First-principles data

HfZrPd₄In₂ [P6̄m2] was studied in r2SCAN+D3(BJ)+SOC (remark: doubtful: it includes the strain energy of another functional's geometry), where its ΔH_f equals -0.68 eV per atom.